Calculations on amorphous Si3N4 with one added Pt atom (defect charge -1, energetically preferred site of each cell, arithmetic mean over cells) with r²SCAN (remark: a learned potential made the glass; the guest binds to a flaw of the glass in some cells; charge or spin leaves the guest in some cells) yield a QB(Pt) of -0.61 e and a net magnetic moment (spin) of 1 μ_B.